HSE06 predicts that Na2BaUF8 in P1 has a calculated band gap of 3.50 eV.

HSE06 predicts that Mn9Fe4O24 in Cm has a calculated band gap of 2.37 eV.